{"compound": "substitutional W on Co sites at the Σ11 (113)[1-10] symmetric tilt grain boundary of fluorite-type CoSi2", "system": "A = 0.94 nm² per solute", "method": "r²SCAN", "remark": "not checked against measurements; the fracture surfaces are metastable; the host has moments that may be an artifact", "free-surface segregation energy from its most stable form, off the lattice sites beside an empty Co site, in bulk CoSi2 (negative if bound) (solute left where the cleavage finds it) [eV]": -1.20}